Calculated properties

- Se-site-doped ZnSe (F-43m) with 6.9×10²⁰ P atoms per cm³ (3.12% of that sublattice), non-SOC calculation, ordered array of neutral impurities, host at its undoped r2SCAN lattice constants: TASK on r2SCAN geometries (remark: not checked against measurements) E$_V$ − E$_F$ 0.121 eV, distance of the Fermi level below the bottom of the conduction band 2.878 eV
- Li-doped ZnTe (F-43m, 6.25% of Zn sites substituted, 1.1×10²¹ cm⁻³), ordered doping with neutral centers, lattice parameters constrained to undoped r2SCAN+rVV10 values, excluding spin-orbit coupling: r2SCAN meta-GGA (remark: not checked against measurements) Fermi level penetration into the valence band (rigid bands of the pure host, same hole density) 0.252 eV, g(E$_F$) of the undoped host in the rigid-band model at equal hole concentration 7e+21 per eV per cm³